Compound & Space group & Theory & Result \\
\hline
YCuMnTe3 & Cmcm & r²SCAN+rVV10 & effective hole mass parallel to a 0.21 m_e; effective hole mass along the crystallographic c axis 1.2 m_e; m$_{h}$* along b 17 m_e \\
monoclinic GdAt$_{2}$Cl & C2/m & r²SCAN+rVV10 & hole mass 2° off [101] 0.50 m_e; m$_{h}$* along b 1.8 m_e; hole mass 3° off [10$\bar{1}$] 2.0 m_e \\
monoclinic RuP$_{3}$O$_{9}$ & C2/c & r2SCAN meta-GGA & effective hole mass along the crystallographic c axis 8.9 m_e; m$_{h}$* along b 13 m_e \\
monoclinic CaAg$_{2}$GeF$_{8}$ & P2/m & r2SCAN meta-GGA & m$_{h}$* along b 5.1 m_e; hole mass 16° off [101] 42 m_e \\
C6H6FeN3O2S & P-1 & r²SCAN+rVV10 & hole mass 13° off [110] 4.0 m_e; hole mass 28° off [1$\bar{1}$0] 8.1 m_e; hole mass 11° off [10$\bar{1}$] 18 m_e \\
triclinic Gd$_{6}$CrSi$_{2}$S$_{14}$ & P1 & r2SCAN meta-GGA & hole mass 12° off the a-axis 22 m_e; hole mass 10° off [011] 41 m_e \\
monoclinic Ta$_{2}$Si$_{2}$O$_{8}$(SO$_{4}$) & Cc & r2SCAN meta-GGA & effective hole mass along the crystallographic c axis 2.0 m_e; m$_{h}$* along b 5.8 m_e \\
orthorhombic Cu$_{2}$GeTeS$_{2}$ & Imm2 & r2SCAN meta-GGA & effective hole mass parallel to a 0.19 m_e; effective hole mass along the crystallographic c axis 0.58 m_e; m$_{h}$* along b 5.0 m_e \\
triclinic C$_{12}$H$_{20}$Cl$_{2}$ORuS & P$\bar{1}$ & r²SCAN+rVV10 & hole mass 13° off [011] 6.4 m_e; hole mass 4° off the a-axis 18 m_e \\
triclinic BeSe$_{2}$O$_{5}$ & P$\bar{1}$ & r²SCAN+rVV10 & hole mass 3° off [110] 1.2 m_e; hole mass 8° off [1$\bar{1}$$\bar{1}$] 14 m_e \\
trigonal NaAgPdF$_{6}$ & P$\bar{3}$1c & r2SCAN meta-GGA & hole eff. mass (ab plane) 3.6 m_e; effective hole mass along the crystallographic c axis 2.0 m_e \\
β-Cs$_{2}$I$_{4}$O$_{11}$ & - & r2SCAN meta-GGA & effective hole mass along a direction tilted 12° from the c axis 1.2 m_e; m$_{h}$ at 12° to the (100) plane normal 3.9 m_e; m$_{h}$* along b 6.8 m_e \\
triclinic Ag$_{3}$(AsF$_{6}$)F$_{6}$ & P$\bar{1}$ & r2SCAN meta-GGA & hole mass 7° off the a-axis 2.6 m_e; effective hole mass along a direction tilted 15° from the c axis 6.0 m_e; m$_{h}$* (9° from b*) 9.2 m_e \\
BiCm3Sn4O14 & R-3m & r2SCAN meta-GGA & hole eff. mass (ab plane) 2.5 m_e; effective hole mass along the crystallographic c axis 2.8 m_e \\
BaAg2Se2 & C2/c & r²SCAN+rVV10 & hole mass 5° off [101] 0.46 m_e; m$_{h}$* along b 2.5 m_e; hole mass 20° off [10$\bar{1}$] 2.6 m_e \\
La2OSeF2 & P63/m & r2SCAN meta-GGA & hole eff. mass (ab plane) 6.8 m_e; effective hole mass along the crystallographic c axis 0.86 m_e \\
monoclinic manganese(III) arsenate (MnAsO$_{4}$) & Cc & r²SCAN+U & m$_{h}$ at 11° to the (001) plane normal 1.3 m_e; m$_{h}$* along b 3.5 m_e; hole mass 11° off the a-axis 6.4 m_e \\
monoclinic K$_{2}$PaU$_{2}$Se$_{6}$ & C2/m & r²SCAN+rVV10 & effective hole mass parallel to a 3.6 m_e; m$_{h}$* along b 3.7 m_e \\
monoclinic YScO$_{2}$Te & P2$_{1}$/m & r2SCAN meta-GGA & m$_{h}$* along b 0.21 m_e; m$_{h}$ at 6° to the (001) plane normal 1.5 m_e; hole mass 6° off the a-axis 8.7 m_e \\
rhombohedral BaCd$_{2}$(AsO$_{4}$)$_{2}$ & R$\bar{3}$ & r2SCAN meta-GGA & hole eff. mass (ab plane) 3.3 m_e; effective hole mass along the crystallographic c axis 5.1 m_e \\
monoclinic Cs$_{2}$HgPu$_{3}$O$_{12}$ & C2/m & r2SCAN meta-GGA & m$_{h}$ at 18° to the (001) plane normal 2.4 m_e; hole mass 18° off the a-axis 7.5 m_e; m$_{h}$* along b 7.6 m_e \\
monoclinic ZnVF$_{5}$ & P2$_{1}$/c & r²SCAN+U & effective hole mass along the crystallographic c axis 12 m_e \\
orthorhombic Li$_{7}$Ca$_{2}$CuN$_{4}$ & Imm2 & r2SCAN meta-GGA & effective hole mass parallel to a 0.58 m_e; m$_{h}$* along b 4.5 m_e \\
rhombohedral HgAsP & R3m & r²SCAN+rVV10 & hole eff. mass (ab plane) 4.3 m_e; effective hole mass along the crystallographic c axis 0.11 m_e \\